r2SCAN+rVV10 predicts that SrBi₂Te₄ (space group R3̄m) has a modulus of rigidity (G) of 19 GPa and a Young modulus of 46 GPa.